Simulation summary

adsorbed CHCOH on Rh(111) / detailed balance with unit sticking on optB88-vdW//rev-vdW-DF2 (remark: the same calculation in rev-vdW-DF2 missed its lab check on binding energies) / log10 of the desorption rate constant in s⁻¹ (200 °C) -17.2 / log10 of the desorption rate constant in s⁻¹ (300 °C) -11.1 / log10 of the desorption rate constant in s⁻¹ (400 °C) -6.8
Pca2₁ Hf0.5Zr0.5O2, zero stress, single Hf16Zr16O64 SQS, single domain, axis 1 ∥ long axis, axis 3 ∥ P (fluorite reference) / r2SCAN+rVV10 (remark: not checked against measurements) / piezoelectric constant d33 -2.4 pm/V / piezoelectric constant d31 -2.4 pm/V / piezoelectric constant d32 -2.4 pm/V / piezoelectric constant d15 -2.5 pm/V / piezoelectric constant d24 7.3 pm/V / piezoelectric constant d33,f of a clamped film (along c) -3.88 pm/V
gaseous C2F5, name: pentafluoroethyl radical / PBE0-D3(BJ)//ωB97X-D3(BJ) (remark: not checked against measurements) / vertical ionization energy 10.74 eV / vertical electron affinity 0.61 eV / anion vertical detachment energy 2.72 eV
sinoite (disilicon dinitride oxide), Cr_i center / DD-RSH-CAM (remark: a lower state may be missing; less sure for a partly filled d or f shell; a charge may not be stable; the carriers may be the host's own; the host's gap may be too wide; this method missed its lab check) / transition level above valence band (+3/+2) 0.08 eV / transition level below conduction band (+3/+2) 8.03 eV
amorphous TiO2, reaction Ti-O + H2 → Ti-H + H-O of one molecule with one Ti-O bond, at the bond with the lowest transition state found / r2SCAN+rVV10 (remark: barely checked against measurements; a learned potential made the glass; probably about 0.2 eV too low, to judge by coupled cluster on molecules; the search is unsure in glasses with a metal; reducing the cations instead may be far more favourable; the attacked bond doesn't fully break; includes the molecule's move from another atom, where it may react more easily) / activation barrier (from the molecule's lowest state beside the bond) 0.44 eV
α-quartz SiO2 in P3221, C on O's site, net spin 1 μB at charge -1 and 0 μB at charge -2 / r2SCAN (remark: this method missed its lab check) / transition level above valence band (-1/-2) 4.83 eV / transition level below conduction band (-1/-2) 1.78 eV
the gas-phase oxidative addition Ru(PhEt) + CH3OH → RuH(CH3O)(PhEt), PhEt: ethylbenzene / PBE0-D3(BJ)//ωB97X-D3(BJ) (ωB97X-V for some structures) (remark: the same calculation in ωB97M-V missed its lab check on transition metals' reaction enthalpies) / reaction enthalpy at 298 K -152.2 kJ/mol
C on Si's site near the interface of nitrided SiO2 on 4H-SiC(11-20), 2.3 Å into the 4H-SiC from interface 2, at a site bonded to 3 C + 1 N / HSE06 (remark: one site in one model; one charge is only metastable; this method missed its lab check) / vertical level above valence band of 4H-SiC (charge -2 to -1) 2.44 eV / relaxation energy after the vertical transition (charge -2 to -1) 0.90 eV / mass-weighted displacement ΔQ between the charge states (-1/-2) 1.3 amu^½ Å
the reaction Mo(N(CH3)2)2* → Mo(CH3NCH2)(N(CH3)2)* + H* on Mo(110) / r2SCAN+rVV10//rev-vdW-DF2 (remark: the same calculation in rev-vdW-DF2 missed its lab check) / activation barrier from the adsorbed reactant 0.84 eV
polar orthorhombic (Pca21) Hf0.5Zr0.5O2 with Y on 6.25% of the cation sites and compensating vacancies on 1.56% of the O sites, (001) film at -1% biaxial strain, one quasi-random Hf15Zr15Y2O63 cell, single domain, axis 1 the long one and 3 along the polarization as counted from fluorite / PBEsol (remark: not checked against measurements) / elastic constant C44 82 GPa / elastic constant C55 82 GPa / elastic constant C66 120 GPa
Si-terminated fluorite CoSi2(111) under a thin melt-quenched TaN layer, coverage 44 atoms/nm², average of 2 configurations, as-cut spacing of 0.77 Å between the top substrate layer and the next (Co) layer, 147 Å² surface cell / LAK + Boltzmann transport (remark: the same calculation in r2SCAN missed its lab check on pure metals; a learned potential made the layer) / diffuseness 1 - p of electron scattering (share of drift momentum lost, 0 if specular) 0.722 / added resistivity times thickness per surface of a thick film 13.76 μΩ cm nm
CH2C_ads → CH2_ads + C_ads on Ni2Si(100) (δ phase, Ni surface termination, Miller indices for b < a < c) / optB88-vdW//rev-vdW-DF2 (remark: not checked against measurements) / reaction energy (each species adsorbed separately) 1.16 eV
O2 interstitial in amorphous In-Ga oxide with a cation ratio of In:Ga = 1:2, vs. gas-phase O2, Fermi level set to the CB edge, site by a void, relaxed structure for q = 0: triplet O2, zero metal coordination on each O / HSE06 (relaxed in HSE06) (remark: a learned potential made the glass; not checked against measurements, and a related check on crystals missed; without dispersion; one site in one model) / formation energy (charge 0) 1.45 eV / formation energy (charge -1) 0.28 eV
HBr_ads → Br_ads + H_ads on Al3Ta(110), Al-terminated / optB88-vdW//rev-vdW-DF2 (remark: not checked against measurements) / reaction energy (each species adsorbed separately) -1.42 eV
gas-phase reaction [LiCl]2 → 2 LiCl / ωB97M(2)//PBE0-D3(BJ) / dissociation enthalpy at 298 K 209.6 kJ/mol
the gas-phase dissociative ionization e⁻ + AlH3 → AlH2 + H⁺ + 2 e⁻ / PBE0-D3(BJ)//ωB97X-D3(BJ) (remark: not checked against measurements) / thermochemical threshold energy at 0 K 17.01 eV
Al(111) with a terrace Cl density of 5.4 per nm², etch step *AlCl + *Cl → AlCl2(g) (the Al is an adatom, and takes Cl from the terrace), lateral cell area of 1.10 nm² / rev-vdW-DF2//r2SCAN+rVV10 (remark: not checked against measurements; another form of the site takes a further ligand with no barrier; the saddle may be that of another motion) / activation barrier 0.00 eV / reverse barrier (from the adsorbed products) 0.42 eV
perovskite SrTiO3:La,Al (1 La_Sr + 1 Al_Ti per 4 f.u.), lowest-energy config. found, film: (001), biaxial strain: 0%, SG P1, axes: pseudocubic with a ≤ b, single domain, const. strain, T = 0 K / LDA (remark: the same calculation in r2SCAN+rVV10 missed its lab check; for one orientation of the dopants; the cell is polar, so this may be a frozen ferroelectric's response; omits the quantum motion that keeps real SrTiO3 non-polar) / mean static permittivity 96.8 / static permittivity normal to the film 54.2 / static permittivity along a 88.6 / static permittivity along b 148 / static permittivity along c 54.1
hexafluoroacetylacetone (enol) adsorbed on Si(111), with one H on each top Si atom, molecular adsorption, coverage 0.87 nm⁻² / r2SCAN+rVV10 (remark: at best metastable, as a reacted form is lower in r2SCAN+rVV10) / shortest nonbonded distance from adsorbate C to surface H 2.53 Å
the gas-phase dissociative electron attachment e⁻ + AlMe(OAc) → Al(OAc) + CH3⁻ / B2GP-PLYP-D3(BJ)//ωB97X-D3(BJ) (remark: not checked against measurements) / thermochemical threshold energy at 0 K 1.90 eV
clean Ru(0001), surface Ru atom (bonded to 9 Ru, and to F and Mo of the adsorbate; level with the adsorbate-free surface's top heavy atom) beside intact adsorbed MoF6, adsorbed at an areal density of 0.99/nm² / PBEsol ΔSCF on r2SCAN+rVV10 geometries (remark: its lab check passed, but had no case like this; at best metastable, as a reacted form is lower) / core-level Ru 3d5/2 binding energy (from the Fermi level, calibrated to one measured line) 279.96 eV / core-level Ru 3d5/2 binding-energy shift (relative to the substrate's own line) -0.04 eV
fluorinated (-111) facet of m-HfO2 (θ_F = 18.3 nm⁻²), surface Hf atom (bonded to 3 O and 4 F, and to O of the adsorbate; 2.1 Å below the adsorbate-free surface's top heavy atom) beside intact adsorbed MeOH, adsorbed at an areal density of 0.76/nm² / r2SCAN ΔSCF on r2SCAN+rVV10 geometries (remark: its lab check passed, but had no case like this; the surface is metastable, as it has a lower form; a bond of the surface opens; less sure for a transition metal in a compound) / core-level Hf 4f7/2 binding-energy shift (relative to the substrate's own line) 1.02 eV / initial-state part of the Hf 4f7/2 shift (relative to the substrate's own line) 0.76 eV / final-state (screening) part of the Hf 4f7/2 shift (relative to the substrate's own line) 0.26 eV
aluminium nitride (AlN), As_N center, charge +3, spin 1/2, about C1 symmetry, nucleus: Al with 3 N at 1.82 to 1.85 Å and 1 As at 2.51 Å, 2.51 Å from the atom with the most spin / DD-PBE0 on HSE06 geometries / quadrupole coupling eQVzz/h of ²⁷Al 21.6 MHz / net spin on the atom (in its Voronoi cell) 0.055 electrons
gas-phase DI process e⁻ + InCl2(NH2) → 2e⁻ + InCl2⁺ + NH2 / B2GP-PLYP-D3(BJ)//ωB97X-D3(BJ) (remark: not checked against measurements) / thermochemical threshold energy at 0 K 11.01 eV
α-Al2O3 (0001) (hydroxylated, bridging OH: 15.3 nm⁻²), I atom (bonded to Ti; accepting 2 H bonds from O; one of 4 alike) of intact adsorbed TiI4, adsorbed at an areal density of 0.73/nm² / HSE06 ΔSCF on r2SCAN+rVV10 geometries (remark: not checked against measurements) / core-level I 3d5/2 binding-energy shift (relative to I bonded to Ti in gaseous titanium tetraiodide) -3.35 eV
bilayer of WSSe (Se-W-S from the bottom) on MoSe2 sliding from AbA BcB to AbA CaC stacking, anion positions in capital letters, lowest plane first, strained to remove the lattice mismatch / r2SCAN+rVV10 (remark: not checked against measurements) / lattice constant 3.267 Å / biaxial strain of the MoSe2 layer -1.07 % / biaxial strain of the WSSe (Se-W-S from the bottom) layer 0.93 % / magnitude of the electrostatic potential step across a lone WSSe layer on this lattice 0.707 V / change in the electrostatic potential step (vacuum above minus below) 82.4 mV / switchable 2D polarization (half the magnitude of the change in the vertical dipole per area) 0.365 pC/m
CH2OH* → CH2* + OH* on Hf/N-terminated HfN(100) / rev-vdW-DF2 (remark: not checked against measurements; the program warned about an electronic state) / reaction energy (each species adsorbed separately) -1.08 eV
the asymmetric 52.2° grain boundary (3 -4 0)/(2 -11 10) (Σ75) in L12 Al3Sc / LAK + Landauer transport (remark: the same calculation in r2SCAN missed its lab check on pure metals' clean boundaries) / specific resistance 1.98 fΩ m² / mean electron reflection probability (incident from the (3 -4 0) grain) 53.1 % / mean electron reflection probability (incident from the (2 -11 10) grain) 53.0 % / Landauer conductance per area 0.2683 ×10¹⁵ S/m²
the aqueous cleavage of the Si-Si bond of Si(SiH3)(OH)2-SiH3 (a cluster model of silicon) by water, 3 further explicit waters, in pure water, an alternative to the lowest path found, associative path / ωB97M-V/C-PCM//B3LYP-D4 (remark: this method missed its lab check) / Gibbs energy barrier at 25 °C (largest rise from the reactants or any minimum reached first) 103.5 kJ/mol
aqueous half-reaction [CuBr(H2O)4]⁺ + e⁻ ⇌ [CuBr(H2O)3] + H2O / ωB97M-V/SMD//B3LYP-D4 with no outer waters and a literature proton hydration energy (remark: this method missed its lab check; the method's mean absolute error on like measurements is 0.49 V) / standard reduction potential vs SHE 0.78 V
B-doped layered hexagonal AlN (4.17% of cation sites, layers held flat), pinned to the wurtzite polymorph's (0001) surface mesh, biaxial in-plane strain of +2%, cation disorder from a single Al46B2N48 SQS / PBEsol (remark: not checked against measurements) / energy relative to the wurtzite film 264.8 meV per formula unit
Al(CH3)3 adsorbate on the Al termination of θ-CuAl2(001) with an existing chlorine adlayer of 8.2 atoms nm⁻², simulation cell of 1.46 nm² in the surface plane / r2SCAN+rVV10//rev-vdW-DF2 (remark: the same calculation in rev-vdW-DF2 missed its lab check on clean surfaces; the surface itself rearranges; it binds differently on the clean surface) / change in adsorption energy from the clean surface (positive if weaker) 0.44 eV